{"formula": "α-cristobalite SiO2(101) with 4.9 Si-CH3 per nm²", "case": "etch step (*O)3Si(CH3) + HF(g) + NH3(g) → (*O)2SiF(CH3) + *OH + NH3(g) (HF breaking the Si-O back bond, with NH3 as the proton's relay), 1.63 nm² cell", "xc": "HSE06-D3(BJ)//r²SCAN+rVV10", "remark": "r2SCAN+rVV10 missed its lab check on barriers; the saddle may be that of another motion", "E_act (adsorbed reactants → TS) [eV]": 1.27, "energy of the transition state with respect to the infinitely separated reactants [eV]": 0.30, "reverse activation barrier with respect to the adsorbed final state [eV]": 0.35, "overall Ea (max. rise from any state to a later one, incl. desorption) [eV]": 1.27}
{"formula": "H-passivated Ge(110)", "case": "reaction GeH3(g) + H* → GeH4(g) (abstraction by a radical) at a surface Ge atom, slab model with a 1.36 nm² lateral cell", "xc": "r²SCAN+rVV10", "remark": "this method missed its lab check on barriers; no saddle was found", "ΔE‡ (from the start of the path) [eV]": 0.00, "effective energy barrier including the desorption step (largest climb from any state to any later state) [eV]": 0.16}